First-principles data

zinc monoxide, [0001], [1-100] shear strain component = +2.25% by HSEsol => calculated direct band gap 2.359 eV [observed: unstrained ZnO (wurtzite, P63mc): band gap = 3.37 eV (bulk)]
Pb2Zn2SeSTe2 (Pm) by PET-MAD-S 1.6 (machine-learned potential) => shear modulus (VRH average) 17.81 GPa, E_Hill 46.02 GPa, polycrystalline Poisson's ratio ν (Hill average) 0.291, isotropic aggregate V_P 3.043 km s⁻¹, S-wave velocity of the polycrystalline material 1.651 km s⁻¹, θ_D from the mean sound velocity 178.6 K